orthorhombic Mg-Au-Zn compound MgAuZn2 in Pmmn, no. 59; DFT (r2SCAN); imaginary part of the dielectric constant due to interband transitions at 3 eV 13; imaginary part of the dielectric constant due to interband transitions at 5 eV 2.7
orthorhombic Ti-Mo compound TiMo3 in Immm, no. 71; DFT (r2SCAN); imaginary part of the dielectric constant due to interband transitions at 0.5 eV 79; imaginary part of the dielectric constant due to interband transitions at 0.75 eV 59; imaginary part of the dielectric constant due to interband transitions at 1 eV 56; imaginary part of the dielectric constant due to interband transitions at 1.25 eV 48; imaginary part of the dielectric constant due to interband transitions at 1.5 eV 40; imaginary part of the dielectric constant due to interband transitions at 2 eV 31
CoRhSb2 in P-3m1; DFT (r2SCAN); imaginary part of the dielectric constant due to interband transitions at 3 eV 10; imaginary part of the dielectric constant due to interband transitions at 5 eV 11
CoPtO2 in R-3m; r²SCAN+U; imaginary part of the dielectric constant due to interband transitions at 3 eV 14; imaginary part of the dielectric constant due to interband transitions at 5 eV 3.7
InTi4N2S in P-6m2; DFT (r2SCAN); imaginary part of the dielectric constant due to interband transitions at 0.5 eV 54; imaginary part of the dielectric constant due to interband transitions at 0.75 eV 33; imaginary part of the dielectric constant due to interband transitions at 1 eV 29; imaginary part of the dielectric constant due to interband transitions at 1.25 eV 31; imaginary part of the dielectric constant due to interband transitions at 1.5 eV 23; imaginary part of the dielectric constant due to interband transitions at 2 eV 20
Ba2RuAgN in P4/mmm; r²SCAN+rVV10; imaginary part of the dielectric constant due to interband transitions at 3 eV 6.6; imaginary part of the dielectric constant due to interband transitions at 5 eV 3.3
V2WIr3 in P4/mmm; DFT (r2SCAN); imaginary part of the dielectric constant due to interband transitions at 3 eV 28; imaginary part of the dielectric constant due to interband transitions at 5 eV 12
Sr2MgAl3Ge4 in P-4m2; DFT (r2SCAN); imaginary part of the dielectric constant due to interband transitions at 0.5 eV 27; imaginary part of the dielectric constant due to interband transitions at 0.75 eV 12; imaginary part of the dielectric constant due to interband transitions at 1 eV 8.0; imaginary part of the dielectric constant due to interband transitions at 1.25 eV 9.2; imaginary part of the dielectric constant due to interband transitions at 1.5 eV 8.8; imaginary part of the dielectric constant due to interband transitions at 2 eV 14
monoclinic Ti4PSe5 in C2/m, no. 12; DFT (r2SCAN); imaginary part of the dielectric constant due to interband transitions at 3 eV 8.3; imaginary part of the dielectric constant due to interband transitions at 5 eV 7.8
tetragonal ordered Hf0.75Zr0.25Ir3 in P4/mmm, no. 123; DFT (r2SCAN); imaginary part of the dielectric constant due to interband transitions at 0.5 eV 50; imaginary part of the dielectric constant due to interband transitions at 0.75 eV 30; imaginary part of the dielectric constant due to interband transitions at 1 eV 30; imaginary part of the dielectric constant due to interband transitions at 1.25 eV 42; imaginary part of the dielectric constant due to interband transitions at 1.5 eV 23; imaginary part of the dielectric constant due to interband transitions at 2 eV 21
monoclinic Y2RhGeSi in C2/m, no. 12; DFT (r2SCAN); imaginary part of the dielectric constant due to interband transitions at 0.5 eV 40; imaginary part of the dielectric constant due to interband transitions at 0.75 eV 33; imaginary part of the dielectric constant due to interband transitions at 1 eV 27; imaginary part of the dielectric constant due to interband transitions at 1.25 eV 21; imaginary part of the dielectric constant due to interband transitions at 1.5 eV 18; imaginary part of the dielectric constant due to interband transitions at 2 eV 15
monoclinic hafnium aluminum silicide Hf2Al6Si in C2/m, no. 12; DFT (r2SCAN); imaginary part of the dielectric constant due to interband transitions at 3 eV 22; imaginary part of the dielectric constant due to interband transitions at 5 eV 8.9
tetragonal cesium gadolinium bismuth sulfide Cs2Gd2Bi2S in I4/mmm, no. 139; r²SCAN+rVV10; imaginary part of the dielectric constant due to interband transitions at 3 eV 6.9; imaginary part of the dielectric constant due to interband transitions at 5 eV 6.5
orthorhombic titanium oxide Ti4O in Pmmm, no. 47; DFT (r2SCAN); imaginary part of the dielectric constant due to interband transitions at 0.5 eV 49; imaginary part of the dielectric constant due to interband transitions at 0.75 eV 39; imaginary part of the dielectric constant due to interband transitions at 1 eV 27; imaginary part of the dielectric constant due to interband transitions at 1.25 eV 28; imaginary part of the dielectric constant due to interband transitions at 1.5 eV 31; imaginary part of the dielectric constant due to interband transitions at 2 eV 28
RhO2 in P42/mnm; DFT (r2SCAN); imaginary part of the dielectric constant due to interband transitions at 3 eV 8.9; imaginary part of the dielectric constant due to interband transitions at 5 eV 9.4
orthorhombic lanthanum aluminum germanide La2Al3Ge in Pmm2, no. 25; DFT (r2SCAN); imaginary part of the dielectric constant due to interband transitions at 0.5 eV 14; imaginary part of the dielectric constant due to interband transitions at 0.75 eV 7.9; imaginary part of the dielectric constant due to interband transitions at 1 eV 16; imaginary part of the dielectric constant due to interband transitions at 1.25 eV 31; imaginary part of the dielectric constant due to interband transitions at 1.5 eV 32; imaginary part of the dielectric constant due to interband transitions at 2 eV 16